Q: What does ωB97X-D3(BJ) give for gaseous VH(vinyl)3 (name: hydridotrivinylvanadium)?
A: The lowest Hirshfeld spin population on one vinyl ligand is 0.00 and the highest Hirshfeld spin population on one vinyl ligand is 0.06.

Task: estimate the r2SCAN ΔSCF on r2SCAN+rVV10 geometries result for an N atom (in a molecule with no bond to the surface; bonded to 2 C and W; accepting an H bond from O; one of 2 alike) of intact adsorbed W(NtBu)2(NMe2)2 on α-cristobalite SiO2(101) with 4.9 single silanols per nm² (coverage 0.61 per nm²) (remark: its lab check passed, but had no case like this).
Answer: BE(N 1s) relative to E_vac of the surface prior to adsorption (single-line experimental calibration) 403.89 eV

Task: estimate the HSE06 result for Ba/Nb co-substituted Pca2₁ HfO2 (Ba on 6.25% of cation sites, Nb on 12.5% of cation sites) (stress-free, one quasi-random Hf26Nb4Ba2O64 cell).
Answer: direction-averaged clamped-strain static permittivity 26.5, clamped static relative permittivity along a (long axis) 22.8, low-frequency dielectric constant along [010], clamped cell 29.7 and static dielectric constant parallel to the polarization axis c at constant strain 26.9

Task: estimate the RPBE//r2SCAN+rVV10 result for the removal of one surface atom as W(g) on W(110) precovered with 0.5 ML O in threefold hollow sites (2×1), with 7.1 Cl/nm² then adsorbed (1.13 nm² cell) (remark: not checked against measurements; a rebuilt layer, which a real surface needn't reach; an upper bound).
Answer: energy required for removal at the least strongly held site found, any ligands being taken from the surface 8.16 eV

Q: What does r2SCAN with HSE06 band edges give for Pb on Mg's site in MgZn7Se8 [F-43m] (an ordered alloy) (remark: such peaks were too low in GaN)?
A: The PL band maximum ħω_max for radiative capture of a CBM electron in charge state +1 is 1.08 eV.

Task: estimate the r2SCAN+rVV10 result for a surface O atom (bonded to H and 2 Hf, and to Hf of the adsorbate; 0.2 Å above the adsorbate-free surface's top heavy atom) beside the adsorbed product of the step O-Hf(NMe2)3* + H2O → O-Hf(NMe2)2(OH)* + HNMe2 (earlier: Hf(NMe2)4 binds at O-H and loses NMe2 as HNMe2) on HfO2(001) (monoclinic, hydroxylated, bridging OH at 7.6 nm⁻²) (coverage 0.95 per nm²) (remark: the product may have lower forms).
Answer: bond distance R(O–H) 0.97 Å, smallest bonded O–Hf distance 2.16 Å, distance from O to its farthest bonded Hf neighbor 2.52 Å and d(O–Hf_ads) 2.18 Å

Q: What does DD-PBE0 on HSE06 geometries give for a Mg–Ge defect pair (MgGa–GeGa) in monoclinic gallia (charge +1, spin 1/2, on the Ga site with 4 O at a mean 1.84 Å and the Ga site with 6 O at a mean 2.00 Å, about C1 symmetry, nucleus: Ga with 4 O at 1.82 to 1.91 Å, 3.25 Å from the atom with the most spin) (remark: the isotropic part lacks core polarization)?
A: The gallium-69 contact hyperfine constant is -38.3 MHz and the anisotropic part (A∥ − a_iso)/2 of the ⁶⁹Ga hyperfine interaction is 0.56 MHz.

Task: estimate the r2SCAN on HSE06 geometries result for Mn on Al's site in wurtzite AlN [P63mc] (charge 0, spin 2, about C3v symmetry, nucleus: Al with 4 N at 1.89 to 1.92 Å, 4.93 Å from the atom with the most spin) (remark: the isotropic part lacks core polarization).
Answer: ²⁷Al isotropic hyperfine coupling constant 0.17 MHz and ²⁷Al anisotropic hyperfine constant b (A∥ = a + 2b) 0.14 MHz

Task: estimate the ωB97X-D3(BJ) result for the reactant adduct in the vapor-phase protolysis step Ta(OH)3I2 + H2O → Ta(OH)4I + HI (singlet).
Answer: r_H–I (bond formed during the reaction) 2.68 Å and Mayer bond order of the H–I bond formed in the reaction 0.04

Q: What does HSE06 give for interstitial H near the a-La2O3/a-SiO2 interface (3.0 Å into the amorphous La2O3 from interface 2, bonded to 1 La + 1 O at charge +1, bonded to 3 La at charge -1) (remark: one site in one model; the H stays a proton, with its electrons on the stack's own atoms; this method missed its lab check)?
A: The Fermi contact coupling of 139La at the atom carrying the most spin, charge state 0 is 332.2 MHz.

Task: estimate the BEEF-vdW on rev-vdW-DF2 geometries result for an ordered monolayer of the carboxylic acid C7H5F9O2 (R-COOH → RCOO* + ½ H2, R = 1H,1H,2H,2H-perfluorohexyl) on unmodified cobalt (0001) (3.17 molecules per nm², 1 per cell) (remark: this kind of calculation missed its lab check; such changes were mostly too negative).
Answer: work function change upon coating -0.08 eV

Q: What does LDA give for Ba5Sn4O13 [I4/mmm]?
A: The static ε_r (at 0 K) is 19.4.

Task: estimate the HSE06 result for a Ge–Au defect pair (GeSi–AuSi) in diamond cubic elemental silicon (charge 0, spin 3/2, about C3v symmetry, nucleus: Si with 3 Si at 2.35 Å and 1 Ge at 2.38 Å, 3.96 Å from the atom with the most spin, mean of 3 alike) (remark: the ground state is unsure; the isotropic part lacks core polarization).
Answer: isotropic ²⁹Si hyperfine parameter A_iso -3.12 MHz and anisotropic ²⁹Si hyperfine constant b (A∥ = a + 2b) -1.53 MHz

Q: What does G0W0@ωB97X-D3(BJ)//ωB97X-D3(BJ) give for gaseous P(NEtMe)2(OH) (name: bis(ethylmethylamino)(hydroxy)phosphine)?
A: The negative of the energy of occupied level 13 relative to vacuum, counted from the highest, degenerate levels grouped is 15.8 eV, the negative of the energy of occupied level 14 relative to vacuum, counted from the highest, degenerate levels grouped is 16.4 eV, the negative of the energy of occupied level 15 relative to vacuum, counted from the highest, degenerate levels grouped is 17.0 eV, the negative of the energy of occupied level 16 relative to vacuum, counted from the highest, degenerate levels grouped is 18.4 eV and the negative of the energy of occupied level 17 relative to vacuum, counted from the highest, degenerate levels grouped is 19.6 eV.

Task: estimate the HSE06 ΔSCF result for an Al atom (bonded to 3 N at 1.87 to 1.88 Å and 1 Se at 2.38 Å; bonded to the added Se; 1.0 Å into the Al0.25Ga0.75N from the interface at the metal face (0001) of Al0.25Ga0.75N) at an N dangling bond (backed by two Si and one Al) with Se in place of the N (charge 0; 1.4 Å into the amorphous Si3N4 from the interface at the metal face (0001) of Al0.25Ga0.75N) in a stack of Al0.25Ga0.75N/Si3N4 heterostructure formed on the polar surfaces of Al0.25Ga0.75N (remark: atoms' shifts narrowly missed their lab check; one small model of the interface; the frozen core made Al's shifts 12% off in test molecules).
Answer: Al 2p CLS vs. the same atom with the defect absent -0.40 eV

Task: estimate the r2SCAN on HSE06 geometries result for a N–N defect pair (NO–NO) in baddeleyite (zirconium oxide) (charge +1, spin 1/2, on the O site with 3 Zr at a mean 2.09 Å and the O site with 3 Zr at a mean 2.09 Å, about C1 symmetry, nucleus: Zr with 6 O at 2.04 to 2.30 Å and 1 N at 2.22 Å, 3.07 Å from the atom with the most spin).
Answer: quadrupolar coupling constant of ⁹¹Zr -25.7 MHz and spin density integrated over the atom's Voronoi cell 0.045 electrons